A sheet of β-TeO2 (Pbca) (1 layer) was studied in PBE+D3(BJ), where its hole effective mass (harmonic mean over directions) equals 0.690 m_e.
trigonal ordered Sc₀.₅In₀.₅N (No. 156) was studied in PBEsol (remark: doubtful), where its hole effective mass (harmonic mean over directions) equals 0.583 m_e.
r-BN (No. 160) was studied in MS2, where its hole effective mass (harmonic mean over directions) equals 0.932 m_e.
Within PBEsol, orthorhombic BiSeBr (No. 62) (remark: doubtful) is found to have a hole effective mass (harmonic mean over directions) of 1.176 m_e.
Within r²SCAN, orthorhombic ordered Sn₀.₅Si₀.₂₅Ge₀.₂₅O₂ (No. 71) is found to have a hole effective mass (harmonic mean over directions) of 1.373 m_e, a maximum zone-centre phonon frequency ω_max of the modelled cell of 834.8 cm^-1 and a mixing enthalpy with respect to Cmmm SnGeO₄ and Cmmm SnSiO₄ of 3.325 meV/atom.
Within PBE+U, a sheet of CdMnBr4 (remark: doubtful) is found to have a hole effective mass (harmonic mean over directions) of 0.799 m_e.
trigonal ordered ZnSe₀.₅Te₀.₅ (No. 156) was studied in PW91, where its hole effective mass (harmonic mean over directions) equals 0.201 m_e, its Voigt–Reuss–Hill shear modulus equals 19.11 GPa, its Young's modulus (Voigt–Reuss–Hill average) equals 50.41 GPa, its single-crystal elastic constant C11 equals 73.60 GPa and its single-crystal elastic constant C12 equals 37.15 GPa.
Within optB88-vdW, rhombohedral PbSnI₆ (lead tin iodide) (No. 146) is found to have a hole effective mass (harmonic mean over directions) of 0.925 m_e.
A free-standing 2D crystal of brucite MgH₂O₂ (No. 164) (2 layers) was studied in optB86b-vdW, where its hole effective mass (harmonic mean over directions) equals 1.046 m_e.
rhombohedral ordered In₀.₅Ga₀.₅S (No. 160) was studied in LDA, where its hole effective mass (harmonic mean over directions) equals 0.254 m_e, its Voigt–Reuss–Hill shear modulus equals 20.76 GPa, its Young's modulus (Voigt–Reuss–Hill average) equals 52.29 GPa, its single-crystal elastic constant C11 equals 101.8 GPa and its single-crystal elastic constant C12 equals 30.51 GPa.
Within PBEsol, monoclinic ordered PbSe₀.₂₅S₀.₂₅Te₀.₅ (No. 10) is found to have a hole effective mass (harmonic mean over directions) of 0.102 m_e and a mixing enthalpy with respect to R-3m Pb₂SeTe and R-3m Pb₂STe of 2.600 meV/atom.
SnGeSiN4 (P21/m) was studied in PBE, where its hole effective mass (harmonic mean over directions) equals 1.527 m_e.
cubic MgMnRh₄O₈ (magnesium manganese rhodium oxide) (No. 216) was studied in PBE (remark: doubtful), where its hole effective mass (harmonic mean over directions) equals 1.794 m_e.
cubic NaAg₃I₄ (sodium silver iodide) (No. 215) was studied in RPBE, where its hole effective mass (harmonic mean over directions) equals 0.730 m_e, its Voigt–Reuss–Hill shear modulus equals 3.66 GPa, its Young's modulus (Voigt–Reuss–Hill average) equals 10.23 GPa, its maximum zone-centre phonon frequency ω_max of the modelled cell equals 144.7 cm^-1 and its mixing enthalpy with respect to F-43m AgI and F-43m NaI equals 1.988 meV/atom.
monoclinic ordered Mg₁.₅Zn₁.₅Ga₀.₅Al₁.₅O₆ (No. 8) was studied in PBE, where its hole effective mass (harmonic mean over directions) equals 1.822 m_e and its mixing enthalpy with respect to Cm Zn₆GaAl₃O₁₂ and Cm Mg₆GaAl₃O₁₂ equals -4.425 meV/atom.
Within GLLB-SC, monoclinic ordered CdTe₀.₂₅S₀.₂₅Se₀.₅ (No. 8) is found to have a hole effective mass (harmonic mean over directions) of 0.274 m_e.
Y2AlGaO6 (R3) was studied in PBEsol (remark: doubtful), where its hole effective mass (harmonic mean over directions) equals 1.093 m_e.
Within PBE, a sheet of Mo3WSe6Te2 is found to have a hole effective mass (harmonic mean over directions) of 0.596 m_e.
A free-standing 2D crystal of trigonal ordered In₀.₅Ga₀.₅Se (No. 164) (3 layers) was studied in PBEsol+D3(BJ), where its hole effective mass (harmonic mean over directions) equals 1.560 m_e.
Within PBE, CsRb3Se6 (Cm) is found to have a hole effective mass (harmonic mean over directions) of 2.123 m_e and a mixing enthalpy with respect to Cmc21 Rb₂Se₃ and Cmc21 Cs₂Se₃ of -0.362 meV/atom.
tetragonal ordered PbHf₀.₅Ti₀.₅O₃ (No. 87) was studied in LDA+U (remark: doubtful), where its hole effective mass (harmonic mean over directions) equals 0.670 m_e.
Ba2HfSi2O8 (P4bm) was studied in LDA (remark: doubtful), where its hole effective mass (harmonic mean over directions) equals 3.196 m_e.
A free-standing 2D crystal of monoclinic ordered MoSSe₀.₅Te₀.₅ (No. 6) (2 layers) was studied in r²SCAN+rVV10, where its hole effective mass (harmonic mean over directions) equals 2.025 m_e.
Sc2AsPO8 (I-4m2) was studied in TASK, where its hole effective mass (harmonic mean over directions) equals 3.074 m_e.